Simulation summary

- N$_3$NbTa$_2$ (space group No. 189), [1-100]–[11-20] shear strain: +3%: PET-MAD-S 1.6 (machine-learned potential) strain-induced change in total energy 4.852 meV atom⁻¹, shear stress τ 4.468 GPa